We ran r2SCAN+rVV10 on C7NH3Se (P1) (remark: doubtful) and found that its effective mass of electrons is 0.45 m₀.
We ran HSE06 on Pb3Zn2S5(010) (C2/m) (4.1 Å thin film) and found that its ionization potential is 5.91 eV.
When IrPd3 (I4/mmm) is calculated with PBEsol, the average DOS within approximately ±0.2 eV of the Fermi level is 1.646 states/eV per atom and the avg. Fermi velocity v_F is 2.791 10⁵ m/s.
We ran r2SCAN+rVV10 on tetradymite-type Bi2Te2Se (R-3m) and found that its a is 4.305 Å and its c-axis length is 30.98 Å. When it is measured, a = 4.28, c = 29.86 Å.
We ran r2SCAN on a Zn dopant on a B site (site 1 of 2) in SnB4O7 (Pmn2_1) (1 in every 16 substituted) and found that its total magnetic moment per cell is 0.999 μB and its largest on-site spin moment is 0.391 μB.
When a neutral Nb-on-Co antisite (next to 4 Co, 2 Cr and 6 Nb) in NbCrCo (Amm2) (36 atoms per supercell) is calculated with HSE06, the average DOS within approximately ±0.4 eV of the Fermi level is 0.768 states/eV per atom.
When an isolated sheet of TaSeTe (P3m1) (4L) is calculated with r2SCAN+D3(BJ), the cleavage energy is 0.49 J m-2.
We ran PBEsol on Ra2BiSb3O12 (C2) and found that its effective mass of electrons is 0.48 m₀.
When a neutral missing Ga atom in MnGaAl (P4_2/mmc) (24 atoms per supercell, pure elements as reference) is calculated with PBEsol, the ΔE_f is 3.17 eV.
We ran HSE06 on a neutral missing Ga atom (site 1 of 4) in Ga4AlAsSb4 (Imm2) (30 atoms per supercell, pure elements as reference) (remark: doubtful: it includes the strain energy of another functional's geometry) and found that its ΔE_f is 3.39 eV.
When Co2Cu5(100) (Immm) (3.7 Å thin film) is calculated with LDA, the average DOS within approximately ±0.2 eV of the Fermi level is 1.136 states/eV per atom and the largest on-site spin moment is 1.814 μB.
When a Ni dopant on a Mn site in Mn3Co (P6_3/mmc) (1 in every 18 substituted) is calculated with r2SCAN, the average DOS within approximately ±0.4 eV of the Fermi level is 1.039 states/eV per atom.